Computed values

## a 2-atom Re cluster on monolayer WSe2, lowest flat-lying form
r2SCAN+rVV10 results
smallest Re-Re separation within the cluster: 2.08 Å
shortest interatomic distance to Se in the surface: 2.45 Å
cluster net charge from Bader analysis: 0.31 e
cluster-projected net spin moment, Hirshfeld scheme: 1.5 μB
E_adh (vs. isolated cluster at its as-adsorbed geometry, positive if bound): 1.45 eV